| Formula | Symmetry | Method | Theoretical E<sub>g</sub> [eV] |
|---|---|---|---|
| AlScIn<sub>2</sub>O<sub>6</sub> | C2/m, #12 | GW (G₀W₀@HSE06) | 3.67 |